C15 Co2Nb, Sn on the Co site, 1 in 16 | r2SCAN | unit-cell edge length a 6.757 angstrom | mean dopant-site bond length (CN = 6) 2.485 angstrom | per-atom volume change ΔV/V0 3.743 %